Simulation summary

Compound & Symmetry & Case & Functional & Result & observed \\
\hline
L12 Ni3Co & Pm-3m & - & r²SCAN & density of states within about 0.4 eV of the Fermi level 1.011 states/eV per atom; spin polarisation near the Fermi level -74.83 %; largest spin moment on one atom 1.947 μB & Ni3Co (Fm-3m): ordered moment = 1.9 μB (for Co, neutron diffraction) \\
WSTe & R3m & -1% biaxial strain parallel to (0001) & r2SCAN+rVV10 & volume 21.3 Å³/atom & - \\